At the PBEsol+DMFT at 600 K with a fixed double counting, paramagnetic level, tetragonal Ti$_{7}$CrGa$_{8}$ [I4/mmm] (double counting: fixed, bands: pbesol, kelvin: 600) shows a PM-state E$_{gap}$ (DMFT) of 0.0 eV, a long-time local moment from DMFT of 2.30 Bohr magnetons and an instantaneous on-site magnetic moment m$_{inst}$ (DMFT) of 2.97 Bohr magnetons.
According to r2SCAN+DMFT at 600 K with J = 0.4 eV and a fixed double counting, paramagnetic, Sc2MgFeRh2 [P-3m1] (j: 0.4, double counting: fixed, bands: r2scan, kelvin: 600) has a PM-state E$_{gap}$ (DMFT) of 0.0 eV, an effective mass enhancement from dynamical mean-field theory of 1.30, a DMFT Sommerfeld coefficient per mole of formula units of 12.2 mJ/(mol K²), a largest long-lived local moment of the paramagnet along a single axis from dynamical mean-field theory of 0.38 Bohr magnetons and a largest unscreened (instantaneous) local moment along one axis within DMFT of 1.47 Bohr magnetons.
According to PBEsol+DMFT at 600 K with a fixed double counting, paramagnetic, tetragonal VCrNi$_{2}$ [I-4m2] (double counting: fixed, bands: pbesol, kelvin: 600) has a PM-state E$_{gap}$ (DMFT) of 0.0 eV, a largest long-lived local moment of the paramagnet along a single axis from dynamical mean-field theory of 2.29 Bohr magnetons and a largest unscreened (instantaneous) local moment along one axis within DMFT of 2.90 Bohr magnetons.
According to PBEsol+DMFT at 600 K with a fixed double counting, paramagnetic, rhombohedral LiLa$_{3}$Rh$_{8}$ [R3m] has a PM-state E$_{gap}$ (DMFT) of 0.0 eV, an effective mass enhancement from dynamical mean-field theory of 1.19, a DMFT Sommerfeld coefficient per mole of formula units of 26.1 mJ/(mol K²), a largest unscreened (instantaneous) local moment along one axis within DMFT of 1.25 Bohr magnetons and a largest long-lived local moment of the paramagnet along a single axis from dynamical mean-field theory of 0.11 Bohr magnetons.
At the PBEsol+DMFT at 600 K with a fixed double counting, paramagnetic level, FeCoPd4Be6 [P4/mmm] (double counting: fixed, bands: pbesol, kelvin: 600) shows a PM-state E$_{gap}$ (DMFT) of 0.0 eV, an effective mass enhancement from dynamical mean-field theory of 1.75, a DMFT Sommerfeld coefficient per mole of formula units of 27.4 mJ/(mol K²), a largest long-lived local moment of the paramagnet along a single axis from dynamical mean-field theory of 0.86 Bohr magnetons and a largest unscreened (instantaneous) local moment along one axis within DMFT of 1.75 Bohr magnetons.
According to PBEsol+DMFT at 600 K with a fixed double counting, paramagnetic, Co3Ni2Rh6Be2Al3 [P4/mmm] (double counting: fixed, kelvin: 600) has a PM-state E$_{gap}$ (DMFT) of 0.0 eV, an effective mass enhancement from dynamical mean-field theory of 2.70, a DMFT Sommerfeld coefficient per mole of formula units of 150.2 mJ/(mol K²), a largest long-lived local moment of the paramagnet along a single axis from dynamical mean-field theory of 1.12 Bohr magnetons and a largest unscreened (instantaneous) local moment along one axis within DMFT of 1.69 Bohr magnetons.
At the r2SCAN+DMFT at 600 K with a fixed double counting, paramagnetic level, tetragonal Ti$_{4}$Mo [I4/m] (double counting: fixed, bands: r2scan, kelvin: 600) shows a PM-state E$_{gap}$ (DMFT) of 0.0 eV, an effective mass enhancement from dynamical mean-field theory of 1.16, a largest long-lived local moment of the paramagnet along a single axis from dynamical mean-field theory of 0.17 Bohr magnetons and a largest unscreened (instantaneous) local moment along one axis within DMFT of 1.69 Bohr magnetons.
According to r2SCAN+DMFT at 600 K with a fixed double counting, paramagnetic, Y2Co3Ni [R-3m] (double counting: fixed, bands: r2scan, kelvin: 600) has a PM-state E$_{gap}$ (DMFT) of 0.0 eV, a largest long-lived local moment of the paramagnet along a single axis from dynamical mean-field theory of 0.40 Bohr magnetons and a largest unscreened (instantaneous) local moment along one axis within DMFT of 1.47 Bohr magnetons.
According to PBEsol+DMFT at 600 K with a fixed double counting, paramagnetic, MnSc3C4 [Immm] (double counting: fixed, bands: pbesol, kelvin: 600) has a PM-state E$_{gap}$ (DMFT) of 0.0 eV, an effective mass enhancement from dynamical mean-field theory of 2.68, a DMFT Sommerfeld coefficient per mole of formula units of 30.0 mJ/(mol K²), a largest long-lived local moment of the paramagnet along a single axis from dynamical mean-field theory of 1.56 Bohr magnetons and a largest unscreened (instantaneous) local moment along one axis within DMFT of 2.40 Bohr magnetons.
According to r2SCAN+DMFT at 600 K with a fixed double counting, paramagnetic, Ni2Pd3 [P-3m1] (double counting: fixed, bands: r2scan, kelvin: 600) has a PM-state E$_{gap}$ (DMFT) of 0.0 eV, a largest long-lived local moment of the paramagnet along a single axis from dynamical mean-field theory of 0.65 Bohr magnetons and a largest unscreened (instantaneous) local moment along one axis within DMFT of 1.06 Bohr magnetons.
According to PBEsol+DMFT at 600 K with a fixed double counting, paramagnetic, tetragonal Co$_{2}$Rh$_{3}$Be$_{4}$ [I4/mmm] (double counting: fixed, bands: pbesol, kelvin: 600) has a PM-state E$_{gap}$ (DMFT) of 0.0 eV, an effective mass enhancement from dynamical mean-field theory of 1.88, a DMFT Sommerfeld coefficient per mole of formula units of 59.5 mJ/(mol K²), a largest long-lived local moment of the paramagnet along a single axis from dynamical mean-field theory of 0.65 Bohr magnetons and a largest unscreened (instantaneous) local moment along one axis within DMFT of 1.54 Bohr magnetons.
At the r2SCAN+DMFT at 600 K with a fixed double counting, paramagnetic level, tetragonal Ti$_{7}$MnAl$_{24}$ [P4/mmm] (double counting: fixed, bands: r2scan, kelvin: 600) shows a PM-state E$_{gap}$ (DMFT) of 0.0 eV and a largest unscreened (instantaneous) local moment along one axis within DMFT of 2.27 Bohr magnetons.
At the PBEsol+DMFT at 600 K with a fixed double counting, paramagnetic level, Ti8C5 [R-3m] shows a PM-state E$_{gap}$ (DMFT) of 0.0 eV, an effective mass enhancement from dynamical mean-field theory of 1.14, a DMFT Sommerfeld coefficient per mole of formula units of 6.9 mJ/(mol K²), a largest unscreened (instantaneous) local moment along one axis within DMFT of 1.56 Bohr magnetons and a largest long-lived local moment of the paramagnet along a single axis from dynamical mean-field theory of 0.10 Bohr magnetons.
According to r2SCAN+DMFT at 600 K with a fixed double counting, paramagnetic, cubic Ni$_{3}$SiH [Pm-3m] (double counting: fixed, bands: r2scan, kelvin: 600) has a PM-state E$_{gap}$ (DMFT) of 0.0 eV, an effective mass enhancement from dynamical mean-field theory of 1.25, a DMFT Sommerfeld coefficient per mole of formula units of 9.5 mJ/(mol K²), a largest long-lived local moment of the paramagnet along a single axis from dynamical mean-field theory of 0.05 Bohr magnetons and a largest unscreened (instantaneous) local moment along one axis within DMFT of 0.95 Bohr magnetons.
According to r2SCAN+DMFT at 600 K, paramagnetic, orthorhombic Na$_{2}$CrN$_{2}$ [Ibam] (double counting: following, bands: r2scan, kelvin: 600) has a PM-state E$_{gap}$ (DMFT) of 0.0 eV, an effective mass enhancement from dynamical mean-field theory of 1.42, a DMFT Sommerfeld coefficient per mole of formula units of 16.6 mJ/(mol K²), a largest long-lived local moment of the paramagnet along a single axis from dynamical mean-field theory of 0.44 Bohr magnetons and a largest unscreened (instantaneous) local moment along one axis within DMFT of 1.74 Bohr magnetons.
At the r2SCAN+DMFT at 600 K with a fixed double counting, paramagnetic level, Cr5B3 [I4/mcm] (double counting: fixed, bands: r2scan, kelvin: 600) shows a PM-state E$_{gap}$ (DMFT) of 0.0 eV, an effective mass enhancement from dynamical mean-field theory of 1.30, a DMFT Sommerfeld coefficient per mole of formula units of 15.6 mJ/(mol K²), a largest long-lived local moment of the paramagnet along a single axis from dynamical mean-field theory of 0.20 Bohr magnetons and a largest unscreened (instantaneous) local moment along one axis within DMFT of 1.87 Bohr magnetons. In the lab, Cr5B3 (I4/mcm) shows a band gap of 0 eV (metallic, no gap).
According to r2SCAN+DMFT at 600 K with U = 7 eV, paramagnetic, SrVO3 [P63/mmc] (u: 7.0, double counting: following, bands: r2scan, kelvin: 600) has a PM-state E$_{gap}$ (DMFT) of 0.0 eV, a largest long-lived local moment of the paramagnet along a single axis from dynamical mean-field theory of 0.50 Bohr magnetons and a largest unscreened (instantaneous) local moment along one axis within DMFT of 1.55 Bohr magnetons.
At the PBEsol+DMFT at 600 K with a fixed double counting, paramagnetic level, rhombohedral Mg$_{8}$Co$_{3}$Cu$_{5}$Sb$_{8}$ [R3m] (double counting: fixed, bands: pbesol, kelvin: 600) shows a PM-state E$_{gap}$ (DMFT) of 0.0 eV, an effective mass enhancement from dynamical mean-field theory of 1.47, a DMFT Sommerfeld coefficient per mole of formula units of 41.4 mJ/(mol K²), a largest long-lived local moment of the paramagnet along a single axis from dynamical mean-field theory of 0.44 Bohr magnetons and a largest unscreened (instantaneous) local moment along one axis within DMFT of 1.37 Bohr magnetons.
According to r2SCAN+DMFT at 600 K with a fixed double counting, paramagnetic, hexagonal Fe$_{4}$C [P6$_{1}$22] (double counting: fixed, kelvin: 600) has a PM-state E$_{gap}$ (DMFT) of 0.0 eV.
According to PBEsol+DMFT at 600 K with a fixed double counting, paramagnetic, orthorhombic Zr$_{4}$V$_{3}$CrAs$_{4}$ [Pmmm] (double counting: fixed, bands: pbesol, kelvin: 600) has a PM-state E$_{gap}$ (DMFT) of 0.0 eV, an effective mass enhancement from dynamical mean-field theory of 1.56, a DMFT Sommerfeld coefficient per mole of formula units of 49.9 mJ/(mol K²), a long-time local moment from DMFT of 1.27 Bohr magnetons and an instantaneous on-site magnetic moment m$_{inst}$ (DMFT) of 2.35 Bohr magnetons.
According to PBEsol+DMFT at 600 K with a fixed double counting, paramagnetic, orthorhombic Zr$_{2}$CoN [Cmcm] (double counting: fixed, bands: pbesol, kelvin: 600) has a PM-state E$_{gap}$ (DMFT) of 0.0 eV, an effective mass enhancement from dynamical mean-field theory of 1.43, a DMFT Sommerfeld coefficient per mole of formula units of 11.7 mJ/(mol K²), a largest long-lived local moment of the paramagnet along a single axis from dynamical mean-field theory of 0.39 Bohr magnetons and a largest unscreened (instantaneous) local moment along one axis within DMFT of 1.47 Bohr magnetons.
At the PBEsol+DMFT at 600 K with a fixed double counting, paramagnetic level, LaCo2Cu3 [P6/mmm] (double counting: fixed, bands: pbesol, kelvin: 600) shows a PM-state E$_{gap}$ (DMFT) of 0.0 eV, an effective mass enhancement from dynamical mean-field theory of 2.29, a DMFT Sommerfeld coefficient per mole of formula units of 67.0 mJ/(mol K²), a largest long-lived local moment of the paramagnet along a single axis from dynamical mean-field theory of 0.79 Bohr magnetons and a largest unscreened (instantaneous) local moment along one axis within DMFT of 1.56 Bohr magnetons.
At the PBEsol+DMFT at 600 K with a fixed double counting, paramagnetic level, cubic BaMnGa$_{3}$ [Pm-3m] (double counting: fixed, bands: pbesol, kelvin: 600) shows a PM-state E$_{gap}$ (DMFT) of 0.0 eV, an effective mass enhancement from dynamical mean-field theory of 1.36, a DMFT Sommerfeld coefficient per mole of formula units of 4.9 mJ/(mol K²), a largest long-lived local moment of the paramagnet along a single axis from dynamical mean-field theory of 0.52 Bohr magnetons and a largest unscreened (instantaneous) local moment along one axis within DMFT of 2.11 Bohr magnetons.
According to PBEsol+DMFT at 600 K with a fixed double counting, paramagnetic, monoclinic V$_{3}$PdAu$_{2}$ [C2/m] (double counting: fixed, bands: pbesol, kelvin: 600) has a PM-state E$_{gap}$ (DMFT) of 0.0 eV, an effective mass enhancement from dynamical mean-field theory of 1.73, a DMFT Sommerfeld coefficient per mole of formula units of 39.8 mJ/(mol K²), a largest long-lived local moment of the paramagnet along a single axis from dynamical mean-field theory of 0.78 Bohr magnetons and a largest unscreened (instantaneous) local moment along one axis within DMFT of 2.10 Bohr magnetons.
According to PBEsol+DMFT at 600 K with a fixed double counting, paramagnetic, hexagonal LuScVFe$_{3}$ [P6$_{3}$mc] (double counting: fixed, bands: pbesol, kelvin: 600) has a PM-state E$_{gap}$ (DMFT) of 0.0 eV, an effective mass enhancement from dynamical mean-field theory of 2.00, a DMFT Sommerfeld coefficient per mole of formula units of 61.4 mJ/(mol K²), a largest long-lived local moment of the paramagnet along a single axis from dynamical mean-field theory of 0.86 Bohr magnetons and a largest unscreened (instantaneous) local moment along one axis within DMFT of 2.02 Bohr magnetons.
According to PBEsol+DMFT at 600 K with a fixed double counting, paramagnetic, tetragonal V$_{9}$Cr$_{3}$Ni$_{4}$ [P4/mmm] has a PM-state E$_{gap}$ (DMFT) of 0.0 eV, an effective mass enhancement from dynamical mean-field theory of 1.42, a DMFT Sommerfeld coefficient per mole of formula units of 110.8 mJ/(mol K²), a largest unscreened (instantaneous) local moment along one axis within DMFT of 2.06 Bohr magnetons and a largest long-lived local moment of the paramagnet along a single axis from dynamical mean-field theory of 0.50 Bohr magnetons.
At the r2SCAN+DMFT at 600 K with a fixed double counting, paramagnetic level, cubic Ti$_{4}$Mn$_{2}$O [Fd-3m] (double counting: fixed, bands: r2scan, kelvin: 600) shows a PM-state E$_{gap}$ (DMFT) of 0.0 eV, an effective mass enhancement from dynamical mean-field theory of 1.26, a long-time local moment from DMFT of 0.29 Bohr magnetons and an instantaneous on-site magnetic moment m$_{inst}$ (DMFT) of 2.07 Bohr magnetons.
At the r2SCAN+DMFT at 600 K with a fixed double counting, paramagnetic level, orthorhombic CrTi$_{2}$N$_{3}$ [Immm] (double counting: fixed, bands: r2scan, kelvin: 600) shows a PM-state E$_{gap}$ (DMFT) of 0.0 eV, a largest long-lived local moment of the paramagnet along a single axis from dynamical mean-field theory of 1.50 Bohr magnetons and a largest unscreened (instantaneous) local moment along one axis within DMFT of 2.17 Bohr magnetons.
At the PBEsol+DMFT at 600 K with a fixed double counting, paramagnetic level, VRh [P4/mmm] (double counting: fixed, bands: pbesol, kelvin: 600) shows a PM-state E$_{gap}$ (DMFT) of 0.0 eV, an effective mass enhancement from dynamical mean-field theory of 1.34, a DMFT Sommerfeld coefficient per mole of formula units of 7.2 mJ/(mol K²), a largest long-lived local moment of the paramagnet along a single axis from dynamical mean-field theory of 0.35 Bohr magnetons and a largest unscreened (instantaneous) local moment along one axis within DMFT of 1.91 Bohr magnetons.
According to PBEsol+DMFT at 600 K with a fixed double counting, paramagnetic, CoNiCu [P-3m1] (double counting: fixed, bands: pbesol, kelvin: 600) has a PM-state E$_{gap}$ (DMFT) of 0.0 eV, an effective mass enhancement from dynamical mean-field theory of 1.99, a DMFT Sommerfeld coefficient per mole of formula units of 26.3 mJ/(mol K²), a largest long-lived local moment of the paramagnet along a single axis from dynamical mean-field theory of 0.76 Bohr magnetons and a largest unscreened (instantaneous) local moment along one axis within DMFT of 1.61 Bohr magnetons.
According to PBEsol+DMFT at 600 K with a fixed double counting, paramagnetic, hexagonal Ti$_{2}$Fe$_{3}$Al [P6$_{3}$/mmc] (double counting: fixed, bands: pbesol, kelvin: 600) has a PM-state E$_{gap}$ (DMFT) of 0.0 eV, an effective mass enhancement from dynamical mean-field theory of 2.42, a DMFT Sommerfeld coefficient per mole of formula units of 101.3 mJ/(mol K²), a largest long-lived local moment of the paramagnet along a single axis from dynamical mean-field theory of 0.98 Bohr magnetons and a largest unscreened (instantaneous) local moment along one axis within DMFT of 1.99 Bohr magnetons.
At the r2SCAN+DMFT at 600 K with a fixed double counting, paramagnetic level, rhombohedral HfNbMnFe$_{3}$ [R3m] (double counting: fixed, bands: r2scan, kelvin: 600) shows a PM-state E$_{gap}$ (DMFT) of 0.0 eV, a largest long-lived local moment of the paramagnet along a single axis from dynamical mean-field theory of 0.91 Bohr magnetons and a largest unscreened (instantaneous) local moment along one axis within DMFT of 2.25 Bohr magnetons.